Calculated properties

At the r²SCAN level, Sc2O2Te [P-3m1] (temperature: 300) shows a relative weight of four-phonon processes in the scattering of heat-conducting phonons at 300 K (r2SCAN Boltzmann transport) of 5.0 %, a MFP below which phonons contribute 50% of κ_lat at 300 K (r²SCAN, BTE) of 31.3 nm and a lattice thermal conductivity enhancement on isotopic purification at 300 K (r2SCAN) of 1.7 %.
At the HSE level, Li2TaNbO6 [R3] shows a calculated electronic band gap of 5.17 eV.
At the r²SCAN level, the (012) facet of Mo3C2 [Pmn2_1] shows a specific surface energy of 2.76 J/m².
At the r²SCAN level, BaMgAs2 [Imm2] shows a shear modulus μ of 29 GPa and an E of 71 GPa.
At the r²SCAN+rVV10 level, HgZrHSCl [P3m1] shows a magnetization M of 0.00 μB per atom.
At the r²SCAN, without spin-orbit coupling, over all directions level, BaAu2GeS4 [I222] shows an electron band mass of 0.35 m0.
At the r²SCAN, static, by perturbation theory level, C2H4B7N7 [Pm] shows a maximum co-polarised NLO coefficient d in the static limit of 10.56 pm/V and a powder-averaged static SHG coefficient of 7.28 pm/V.
At the r²SCAN+rVV10 level, the (100) surface of MgGa2SiAs4 [Pmn21] shows a specific surface energy of 0.76 J/m².